{"compound": "Cu2HgGeTeS3", "space_group": "Cm", "method": "GGA-PBEsol", "formation energy referenced to the I-42m phases of Cu2HgGeS4 and Cu2HgGeTe4 [meV per atom]": 25.21}
{"compound": "orthorhombic Cu2HgGeTe2S2", "space_group": "Fmm2, No. 42", "method": "GGA-PBEsol", "formation energy referenced to the I-42m phases of Cu2HgGeS4 and Cu2HgGeTe4 [meV per atom]": 45.49}
{"compound": "Cu2HgGeTe3S", "space_group": "Cm", "method": "HSE12", "remark": "doubtful: it includes the strain energy of another functional's geometry", "formation energy referenced to the I-42m phases of Cu2HgGeS4 and Cu2HgGeTe4 [meV per atom]": 21.16}